DFT results

Q: What does DD-PBE0 on HSE06 geometries give for H_i–H_i in monoclinic zirconium dioxide [#14] (charge +1, spin 1/2, about C1 symmetry, nucleus: Zr with 7 O at 2.07 to 2.27 Å, 3.25 Å from the atom with the most spin) (remark: not checked against measurements; this charge is never the stable one)?
A: The quadrupolar coupling constant of ⁹¹Zr is -16.3 MHz.